{"compound": "a-Al2O3 (7.2 F/nm²)", "system": "surface Al atom (bonded to 4 O; 2.9 Å below the surface's top heavy atom; one of 2 alike)", "method": "r2SCAN+rVV10", "remark": "one small patch, and a learned potential made the glass; the surface is metastable, as it has a lower form", "Al-O bond length (min) [Å]": 1.73, "maximum Al–O bond length [Å]": 1.80}